Simulation summary

Calculations on ScAlB2N4 [P3m1, No. 156] with DFT (LDA) yield a formation energy per atom of -1.19 eV/atom.